DFT results

* monoclinic ordered GeS0.25Se0.5Te0.25 [Pm], (001) in-plane biaxial strain of -1%: LDA computed smallest direct gap 0.617 eV